Calculated properties

* cubic CrRuFeAl [F-43m]: PBEsol+SOC net magnetic moment μ 0.24 μB per atom
* tetragonal K2BaPtO4 [I-4m2], -1% biaxial strain parallel to (001): r2SCAN electronic density of states near the Fermi level (within about 0.2 eV) 1.360 states/eV per atom, strain energy 2.106 meV atom⁻¹, average in-plane stress (σxx + σyy)/2 (tensile > 0) -2.007 GPa
* rhombohedral PbB2SnO6 [R-3]: r2SCAN ρ_calc 6.065 g/cm³, mean NN distance 1.566 Å, cell length a 4.989 Å
* Hg2Zn3S2Te3 [R3m], -1.5% uniaxial strain along [1-100]: MACE-MPA-0 (machine-learned potential) cell volume per atom 28.5 Å^3/atom
* orthorhombic LiSr2AgP2 [Pmmn]: PBEsol total-energy difference E − E(ordered P-6m2) -0.438 meV atom⁻¹
* monoclinic ZrTiSSe3 [Pm], +0.5% strain applied along the [001] axis: r2SCAN+rVV10 cell length a 6.053 Å, cell length b 3.639 Å, unit-cell parameter c 6.344 Å, ρ_calc 4.849 g/cm³, mean NN distance 2.532 Å, shortest S–X distance (X in the first shell) 2.448 Å
* tetragonal Ru3Ni [I4/mmm], P = 2 GPa: PBEsol (remark: doubtful) electronic density of states near the Fermi level (within about 0.2 eV) 1.334 states/eV per atom
* GaAlSe2 [P-6m2], -2% biaxial strain in the (0001) plane: HSE06+D3 calculated smallest direct gap 2.917 eV, 50th-percentile optical transition energy 6.165 eV, strain energy 7.862 meV atom⁻¹, average in-plane stress (σxx + σyy)/2 (tensile > 0) -2.551 GPa
* B4 magnesium selenide, -1.5% strain applied along the [11-20] axis: WC hole eff. mass (directional harmonic avg.) 0.554 m_0, strain energy 0.744 meV atom⁻¹, uniaxial normal stress (compression negative) -0.604 GPa
* monoclinic Co3GaAl2In [C2/m], -4.5% biaxial strain parallel to (001): r2SCAN electronic density of states near the Fermi level (within about 0.2 eV) 0.371 states/eV per atom, spin polarisation in the vicinity of the Fermi level 23.08 %, highest spin moment of any atom 0.582 μ_B
* cubic La3Cu3Sb4 [I-43d]: HSEsol calculated VBM–CBM gap 0.51 eV
* monoclinic CuHg2AlSe4 [Cm]: r2SCAN shortest Cu–X distance (X in the first shell) 2.386 Å, largest Cu–ligand distance in the first coordination shell 2.615 Å
* MoAl2 [I4/mmm]: HSE06 cell volume per atom 15.2 Å^3/atom
* monoclinic La3Pd2Ge4 [C2/m], +1% strain applied along the [010] axis: r2SCAN electronic density of states near the Fermi level (within about 0.2 eV) 0.511 states/eV per atom, strain energy 0.664 meV atom⁻¹, uniaxial normal stress (compression negative) 0.866 GPa
* tetragonal BaSrMnZn2As2O2 [I4mm]: MACE-MPA-0 (machine-learned potential) (remark: without LO-TO splitting) highest-frequency Γ mode without LO–TO splitting 444 cm-1
* Cr2MoVN4 [P-6m2], P-6m2 order with 18% unlike pairs: PBEsol+DMFT largest screened d-shell local moment in the paramagnetic phase 0.624 μ_B, largest instantaneous d-shell moment m_inst 1.980 μ_B, quasiparticle mass enhancement 1/Z 1.660
* beta-plumbous oxide [Pbcm], +1% strain applied along the [010] axis: r2SCAN+rVV10 largest O–ligand distance in the first coordination shell 2.466 Å, average transverse strain -0.162 %
* tetragonal MgLi2SnSe4 [I-4]: PET-MAD-S 1.6 (machine-learned potential) lowest zone-center optical phonon frequency (negative if imaginary) 70.59 cm-1
* Y5HfZn6 [Immm]: r2SCAN+D3(BJ) electronic density of states near the Fermi level (within about 0.4 eV) 0.739 states/eV per atom
* ZrSnSe2Te2 [P-3m1]: rev-vdW-DF2 cell volume per atom 28.6 Å^3/atom
* In3BP3As [Amm2]: BEEF-vdW lowest zone-center optical phonon frequency (negative if imaginary) -148.2 cm-1
* tetragonal BaPbTa2O6 [P4/mmm], -2% biaxial strain parallel to (001): WC calculated VBM–CBM gap 0.00 eV
* monoclinic GaAlP2 [C2/m]: PBEsol polycrystalline longitudinal elastic wave velocity vl 6.631 km s⁻¹, shear sound speed (polycrystalline) 3.838 km s⁻¹, Debye temperature ΘD from the average sound velocity 463.0 K
* tetragonal Mg2ZnO3 [I4/mmm], -0.5% biaxial strain parallel to (100): LDA strain energy 0.573 meV atom⁻¹, average in-plane stress (σxx + σyy)/2 (tensile > 0) -1.956 GPa
* trigonal Ta2TiSi2C5 [P3m1]: PBEsol electronic density of states near the Fermi level (within about 0.2 eV) 0.356 states/eV per atom
* tetragonal Li2SrGeSe4 [I-42m], P = 1.5 GPa: HSE06 change in cell volume -3.793 %
* orthorhombic tritungsten carbide [Pnma], cell parameters taken from Cr3C: PET-OMat-S (machine-learned potential) bulk modulus K 999 GPa
* Mo2As2P [Cm]: revTPSS (remark: doubtful: it includes the strain energy of another functional's geometry) total energy with respect to the Imm2 configuration with 30% unlike-atom pairs -28.43 meV atom⁻¹
* orthorhombic Y2ScIrGa3Sn2 [Amm2]: HSE06 calculated VBM–CBM gap 0.00 eV
* monoclinic In8P3Sb5 [Cm], ordering with Cm symmetry, 29% of pairs unlike: HSE06 calculated VBM–CBM gap 0.34 eV
* monoclinic LiCdI3 [C2/m]: CAM-B3LYP calculated smallest direct gap 6.745 eV
* tetragonal ZrNi5Ag2 [I4/mmm]: EAM (force field) cell volume per atom 13.8 Å^3/atom